## am-InGaZnO₄, Zn atom (bonded to 5 O at 2.01 to 2.23 Å), defect-free, melt-quenched sample 5
r²SCAN results
remark: such values missed their lab check; a learned potential made the glass
quadrupole coupling C_Q of ⁶⁷Zn: 17.8 MHz
field-gradient asymmetry η: 0.47